Computed values

orthorhombic Mo3Cr [No. 71], +2% biaxial strain in the (001) plane, other dimensions held | r²SCAN | lowest optical-branch frequency at the BZ center (negative for an imaginary mode): 127.6 cm^-1
tetragonal Co2Pt8ZnCd [No. 139], at 5 GPa | MVS | theoretical energy gap: 0.0 eV
orthorhombic La2In2O2Se3S [No. 26] | SevenNet-0 (machine-learned potential) | atomic volume: 22 Å³ per atom
trigonal InGeCrF6 [No. 143], on the lattice of InSnCrF6 | TM | magnetic moment: 0.3 Bohr magnetons per atom
TiCoGe [P-62m], -3.6% uniaxial strain along [11-20] | r²SCAN+rVV10 | magnetic moment: 0.2 Bohr magnetons per atom
trigonal Cd4HgZnTe6 [No. 156] | LDA | conduction-band effective mass: 0.04 m₀
AlRhF6 [R-3] | vdW-DF | atomic volume: 12 Å³ per atom
Y3CuSnS7 [P63], +3% biaxial strain in the (0001) plane | GGA-PBEsol | ΔE vs. the undeformed cell: 7.987 meV atom⁻¹ | average in-plane normal stress (+ tensile, − compressive): 2.174 GPa